First-principles data

When an ordered monolayer of the carboxylic acid C7HF5O2 (R-COOH → RCOO* + ½ H2, R = pentafluorophenyl) on bare Cu(100) (3.16 molecules per nm², 2 per cell) is calculated with rev-vdW-DF2 (remark: this kind of calculation missed its lab check; such tilts were far too large), the mean tilt of the tails from the surface normal is 43 degrees.